First-principles data

Formula & Space group & Theory & Result \\
\hline
tetragonal PtCo4Sc5 & P4/mmm & r2SCAN & average atomic basin volume of scandium from Bader analysis 10.6 Å3; average atomic basin volume of cobalt from Bader analysis 20.5 Å3; average atomic basin volume of platinum from Bader analysis 24.5 Å3 \\
tetragonal IrYGe & P4/nmm & r2SCAN & average atomic basin volume of yttrium from Bader analysis 16.5 Å3; average atomic basin volume of iridium from Bader analysis 19.9 Å3; average atomic basin volume of germanium from Bader analysis 22.3 Å3 \\
tetragonal AuPtHf & P4/nmm & r2SCAN & average atomic basin volume of hafnium from Bader analysis 12.3 Å3; average atomic basin volume of platinum from Bader analysis 20.5 Å3; average atomic basin volume of gold from Bader analysis 20.5 Å3 \\
ZrTiS4 & P-3m1 & r2SCAN+rVV10 & average atomic basin volume of zirconium from Bader analysis 11.9 Å3; average atomic basin volume of titanium from Bader analysis 9.0 Å3; average atomic basin volume of sulfur from Bader analysis 26.4 Å3 \\
orthorhombic CrAlS3 & Pnma & r2SCAN & average atomic basin volume of aluminum from Bader analysis 5.2 Å3; average atomic basin volume of chromium from Bader analysis 9.8 Å3; average atomic basin volume of sulfur from Bader analysis 29.0 Å3 \\
hexagonal Mn12Sr2P7 & P-6 & r2SCAN & average atomic basin volume of strontium from Bader analysis 16.3 Å3; average atomic basin volume of manganese from Bader analysis 12.1 Å3; average atomic basin volume of phosphorus from Bader analysis 20.0 Å3 \\
hexagonal Al3IrNi2Zr3 & P-62m & r2SCAN & average atomic basin volume of zirconium from Bader analysis 14.4 Å3; average atomic basin volume of nickel from Bader analysis 22.5 Å3; average atomic basin volume of iridium from Bader analysis 32.1 Å3; average atomic basin volume of aluminum from Bader analysis 9.3 Å3 \\
rhombohedral Ga2HgBaCl8 & R-3 & r2SCAN+rVV10 & average atomic basin volume of barium from Bader analysis 28.5 Å3; average atomic basin volume of mercury from Bader analysis 39.8 Å3; average atomic basin volume of gallium from Bader analysis 11.0 Å3; average atomic basin volume of chlorine from Bader analysis 32.8 Å3 \\
Cu2MgSiSe2S2 & Fmm2 & r2SCAN & average atomic basin volume of copper from Bader analysis 14.6 Å3; average atomic basin volume of magnesium from Bader analysis 6.7 Å3; average atomic basin volume of silicon from Bader analysis 7.4 Å3; average atomic basin volume of selenium from Bader analysis 31.4 Å3; average atomic basin volume of sulfur from Bader analysis 27.6 Å3 \\
tetragonal PdIr4Ti5 & P4/mmm & r2SCAN & average atomic basin volume of titanium from Bader analysis 9.3 Å3; average atomic basin volume of iridium from Bader analysis 20.8 Å3; average atomic basin volume of palladium from Bader analysis 20.5 Å3 \\
orthorhombic ScAuSrTe3 & Pnma & r2SCAN+rVV10 & average atomic basin volume of strontium from Bader analysis 20.2 Å3; average atomic basin volume of gold from Bader analysis 24.8 Å3; average atomic basin volume of scandium from Bader analysis 12.1 Å3; average atomic basin volume of tellurium from Bader analysis 38.2 Å3 \\
monoclinic Au8AgMn2 & C2/m & r2SCAN & average atomic basin volume of manganese from Bader analysis 11.1 Å3; average atomic basin volume of silver from Bader analysis 15.4 Å3; average atomic basin volume of gold from Bader analysis 18.8 Å3 \\
TaFeRh2 & P4/mmm & r2SCAN & average atomic basin volume of tantalum from Bader analysis 12.7 Å3; average atomic basin volume of iron from Bader analysis 11.2 Å3; average atomic basin volume of rhodium from Bader analysis 16.5 Å3 \\
orthorhombic Zn2LaCa2 & Cmcm & r2SCAN & average atomic basin volume of calcium from Bader analysis 20.1 Å3; average atomic basin volume of lanthanum from Bader analysis 36.1 Å3; average atomic basin volume of zinc from Bader analysis 33.2 Å3 \\
GaSnSe2 & I4/mcm & r2SCAN+rVV10 & average atomic basin volume of gallium from Bader analysis 14.7 Å3; average atomic basin volume of tin from Bader analysis 27.6 Å3; average atomic basin volume of selenium from Bader analysis 31.0 Å3 \\
hexagonal YNa2F6 & P-62m & r2SCAN & average atomic basin volume of sodium from Bader analysis 8.1 Å3; average atomic basin volume of yttrium from Bader analysis 11.2 Å3; average atomic basin volume of fluorine from Bader analysis 13.6 Å3 \\